Simulation summary

Formula, Symmetry, System, Functional, Remark, Result
Ge2TaSe4, C2/m, -, r2SCAN+rVV10, -, calculated band gap 0.0 eV
tetragonal Al3NiCo, "P-4c2, #116", -, r2SCAN meta-GGA, the magnetic order is undecided, net moment 0.1 μB per atom
monoclinic Zr3Ca5Ge7TeO28, "Pm, #6", -, r2SCAN meta-GGA, -, density 5.36 g/cm³; energy above competing phases 22 meV/atom; cohesive energy 5.64 eV/atom
monoclinic GaFe2Rb3O6, "P21, #4", -, r2SCAN meta-GGA, -, largest atomic moment 3.56 μB; magnetisation 0.00 T; lead of parallel spins over the best other order -413 meV per magnetic atom
triclinic HfScY2La3BaO12, "P1, #1", -, HSE06 hybrid DFT, -, calculated band gap 6.0 eV
Cs2ZnSiS4, C2, (010) surface, r2SCAN meta-GGA, -, surface energy 0.1 J/m²
tetragonal Fe2MgY, "P4mm, #99", -, r2SCAN meta-GGA, -, energy of formation 0.2 eV per atom
monoclinic Zr5CaC3, "P21/m, #11", -, r2SCAN meta-GGA, -, volume 19 Å³ per atom